DFT results

crystal & space group & case & functional & remark & result \\
\hline
CrGe2 & I4/mmm & - & DFT-LDA & - & softest optical mode frequency at q = 0 (negative if unstable) 190.6 cm^-1 \\
Cu-Pt-In compound Cu2PtIn & I4/mmm, No. 139 & on the lattice of Rh2PtIn & DFT (PBEsol) & - & electronic density of states near the Fermi level (within about 0.2 eV) 0.359 states/eV per atom; ⟨vF⟩ 9.737 10⁵ m/s; ħω_p (directional average) 7.673 eV; Drude ħω_p (ab-plane component) 7.660 eV; directionally averaged resistivity–mean free path product 8.253 10⁻¹⁶ Ω m²; (ρλ)_ab 8.520 10⁻¹⁶ Ω m² \\
Al3PAs2 & I-4m2, No. 119 & - & DFT-LDA & - & hole effective mass mh* harmonically averaged over directions 0.271 m₀ \\
Cu2IrHg & P4/mmm & - & MS-B86bl & - & atomic volume 14.2 Å³/atom \\
MgTl2Se4 & R-3m & - & DFT-LDA & without LO-TO splitting & ω_max(Γ) 252 cm^-1 \\
ordered Zn0.5Cd0.5Ga2O4 & C2/m, No. 12 & - & HISS & - & calculated VBM–CBM gap 3.92 eV \\
Ca3PtO4 (calcium platinum oxide) & I4/mmm, No. 139 & - & hybrid DFT (HSE06) & - & atomic volume 13.6 Å³/atom \\
Sc-Ru-Ir compound Sc3Ru2Ir & P4/mmm, No. 123 & on the lattice of Sc3Ru2Ni & DFT (r2SCAN) & - & ρ(300 K) 4.6 uOhm cm \\